Computed values

Within r2SCAN+rVV10, the reaction O-H* + Ru(EtCp)2 → O-Ru(EtCp)* + EtCpH (Ru(EtCp)2 = bis(ethylcyclopentadienyl)ruthenium) at a full inhibitor layer of dichlorodimethylsilane (bound by SiMe2Cl2 + H* → SiC2H6Cl* + HCl; 2.8 per nm²) on amorphous SiO2 with 4.1 OH per nm² (1.45 nm² cell) (remark: not checked against measurements; one patch of a glass that a learned potential made; the slab has a lower form) is found to have a saddle-point energy relative to the isolated reactants of 1.64 eV, an energy barrier with respect to the adsorbed state of 2.26 eV, an E(adsorbed products) − E(separated reactants) of 1.30 eV and an overall energy change of reaction from isolated reactants to isolated products of 2.16 eV. Within r2SCAN+rVV10, the reaction O-H* + GaCl3 → O-GaCl2* + HCl at a full inhibitor layer of (dimethylamino)trimethylsilane (bound by SiMe3(NMe2) + H* → SiC3H9* + C2H7N; 2.7 per nm²) on amorphous Al₂O₃ film surface with an areal OH density of 7.2/nm² (1.11 nm² periodic slab model) (remark: not checked against measurements; one patch of a glass that a learned potential made; the slab has a lower form) is found to have a saddle-point energy relative to the isolated reactants of -0.13 eV, an energy barrier with respect to the adsorbed state of 1.20 eV, an increase in TS energy caused by the inhibitor, relative to the uninhibited surface, each at its best site of 0.84 eV, an E(adsorbed products) − E(separated reactants) of -0.53 eV and an overall energy change of reaction from isolated reactants to isolated products of -0.19 eV. The reaction N-H* + Ru(EtCp)(dmpd) → N-Ru(EtCp)* + Hdmpd (Ru(EtCp)(dmpd) = (2,4-dimethylpentadienyl)(ethylcyclopentadienyl)ruthenium) at a full inhibitor layer of acetic acid (bound by AcOH + NH2* → C2H3O2* + NH3; 4.3 per nm²) on amorphous Si3N4 with 4.3 NH2 and 4.3 NH per nm² (1.16 nm² cell) was studied in rev-vdW-DF2//r2SCAN+rVV10 (remark: not checked against measurements; from a constrained structure, not a true saddle; its edge-sharing tetrahedra may be unusually reactive; one patch of a glass that a learned potential made; the slab has a lower form), where its saddle-point energy relative to the isolated reactants equals 2.22 eV, its energy barrier with respect to the adsorbed state equals 3.07 eV and its increase in TS energy caused by the inhibitor, relative to the uninhibited surface, each at its best site equals 1.81 eV. The reaction [C2H5O]* + HfCl4 → Cl* + [C2H5O]HfCl3 at a full inhibitor layer of ethanol (bound by EtOH → C2H5O* + ½ H2; 5.7 per nm²) on pristine Ru(0001) (1.57 nm² periodic slab model) was studied in rev-vdW-DF2//r2SCAN+rVV10 (remark: not checked against measurements; a lower path may exist; from a constrained structure, not a true saddle; the top may be a constrained point on the way into the layer), where its saddle-point energy relative to the isolated reactants equals -0.04 eV. Within optB88-vdW//r2SCAN+rVV10, the reaction HfCp(OMe)3 → C8H13HfO3* + H* (by C-H scission; HfCp(OMe)3 = (cyclopentadienyl)trimethoxohafnium) at a full inhibitor layer of acetylacetone (enol) (bound by Hacac → C5H7O2* + ½ H2; 2.7 per nm²), less one molecule per cell, on pristine W(110) (1.48 nm² periodic slab model) (remark: not checked against measurements; from a constrained structure, not a true saddle) is found to have a saddle-point energy relative to the isolated reactants of -0.66 eV, an energy barrier with respect to the adsorbed state of 1.22 eV and an increase in TS energy caused by the inhibitor, relative to the uninhibited surface, each at its best site of 1.78 eV. Within ωB97M-V//r2SCAN+rVV10, the reaction O-H* + HfCp2Cl2 → O-Hf(C5H5)Cl2* + CpH (HfCp2Cl2 = dichlorobis(cyclopentadienyl)hafnium) at a full inhibitor layer of acetylacetone (enol) (bound by Hacac + OH* → C5H7O2* + H2O; 3.3 per nm²) on amorphous HfO₂ film surface with an areal OH density of 6.7/nm² (1.19 nm² periodic slab model) (remark: not checked against measurements; from a constrained structure, not a true saddle; one patch of a glass that a learned potential made) is found to have a saddle-point energy relative to the isolated reactants of 3.23 eV, an energy barrier with respect to the adsorbed state of 4.05 eV and an increase in TS energy caused by the inhibitor, relative to the uninhibited surface, each at its best site of 3.89 eV.